When AgZnGaSe3 (Cm) is calculated with r²SCAN with spin–orbit coupling (remark: The undoped crystal's own electrons and holes change the coefficient by 10 μV/K or more up to 10¹⁸ per cm³ at 600 K and up to 10¹⁹ at 900 K, and the second set's often at heavier doping and lower temperature too. Those values, of which some even have their sign reversed, hang on the gap, and on giving electrons and holes the same relaxation time. r2SCAN usually makes a gap too narrow. HSE06 gives these bands a gap of 1.14 eV), the ni at 600 K is 8.3e+16 cm⁻³ and the ni at 900 K is 1e+18 cm⁻³.

When Tl2Ba (P63/mmc) is calculated with r²SCAN with spin–orbit coupling (remark: The undoped crystal's own electrons and holes change the coefficient by 10 μV/K or more up to 10²⁰ per cm³ at 300 K, up to 10²⁰ at 600 K and up to 10²¹ at 900 K, and the second set's often at heavier doping and lower temperature too. Those values, of which some even have their sign reversed, hang on the overlap, and on giving electrons and holes the same relaxation time. r2SCAN can close a real gap. HSE06 gives these bands no gap), the ni at room temperature is 1e+20 cm⁻³, the ni at 600 K is 1.7e+20 cm⁻³ and the ni at 900 K is 2.7e+20 cm⁻³.

When In2GeTe (I-42d) is calculated with HSE06 with spin–orbit coupling, the ni at room temperature is 7.5e+14 cm⁻³, the ni at 600 K is 1e+17 cm⁻³ and the ni at 900 K is 7.2e+17 cm⁻³.

We ran HSE06 with spin–orbit coupling on SnZnSbAs (Cc) and found that its ni at room temperature is 1.4e+14 cm⁻³, its ni at 600 K is 4.4e+16 cm⁻³ and its ni at 900 K is 5.5e+17 cm⁻³.

When MoLa3N5 (I4/mcm) is calculated with HSE06 with spin–orbit coupling, the ni at 900 K is 3.8e+16 cm⁻³.

When anti-bixbyite Zn3N2 is calculated with r²SCAN with spin–orbit coupling (remark: The undoped crystal's own electrons and holes change the coefficient by 10 μV/K or more up to 10¹⁹ per cm³ at 300 K, up to 10²⁰ at 600 K and up to 10²⁰ at 900 K, and the second set's often at heavier doping and lower temperature too. Those values, of which some even have their sign reversed, hang on the gap, and on giving electrons and holes the same relaxation time. r2SCAN usually makes a gap too narrow. HSE06 gives these bands a gap of 0.93 eV), the ni at room temperature is 2.8e+17 cm⁻³, the ni at 600 K is 2.8e+18 cm⁻³ and the ni at 900 K is 8.9e+18 cm⁻³.

When Ni3Ba2O8 (C2/m) is calculated with r²SCAN+U with spin–orbit coupling (remark: The undoped crystal's own electrons and holes change the coefficient by 10 μV/K or more up to 10¹⁸ per cm³ at 600 K and up to 10¹⁹ at 900 K, and the second set's often at heavier doping and lower temperature too. Those values hang on the gap, and on giving electrons and holes the same relaxation time. HSE06 gives these bands a gap of 2.23 eV), the ni at 600 K is 1.1e+17 cm⁻³ and the ni at 900 K is 4.7e+18 cm⁻³.

When ordered GaSb0.75As0.25 (I-42m) is calculated with HSE06 with spin–orbit coupling, the ni at 600 K is 1e+16 cm⁻³ and the ni at 900 K is 2.5e+17 cm⁻³.

When Ca3GeN3 (R-3) is calculated with r²SCAN with spin–orbit coupling (remark: The undoped crystal's own electrons and holes change the coefficient by 10 μV/K or more up to 10¹⁸ per cm³ at 600 K and up to 10¹⁹ at 900 K, and the second set's often at heavier doping and lower temperature too. Those values, of which some even have their sign reversed, hang on the gap, and on giving electrons and holes the same relaxation time. r2SCAN usually makes a gap too narrow. HSE06 gives these bands a gap of 1.26 eV), the ni at 600 K is 7.8e+16 cm⁻³ and the ni at 900 K is 1.9e+18 cm⁻³.

We ran r²SCAN with spin–orbit coupling on Ga3AsTe2Se (Cm) (remark: The undoped crystal's own electrons and holes change the coefficient by 10 μV/K or more up to 10¹⁸ per cm³ at 900 K, and the second set's often at heavier doping and lower temperature too. Those values hang on the gap, and on giving electrons and holes the same relaxation time. r2SCAN usually makes a gap too narrow. HSE06 gives these bands a gap of 1.31 eV) and found that its ni at 600 K is 4.4e+15 cm⁻³ and its ni at 900 K is 2e+17 cm⁻³.

We ran HSE06 with spin–orbit coupling on SnHgAg2Te2Se2 (Fmm2) and found that its ni at room temperature is 1.7e+17 cm⁻³, its ni at 600 K is 1.7e+18 cm⁻³ and its ni at 900 K is 6.1e+18 cm⁻³.

When MgPTe3 (C2/m) is calculated with HSE06 with spin–orbit coupling, the ni at 900 K is 2.2e+16 cm⁻³.